DFT results

bismuth sesquioxide (P-3m1, #164); HSE06@PBE; theoretical band gap 2.06 eV; vs experiment: Bi2O3 (P21/c): band gap 2.8 eV (approximate)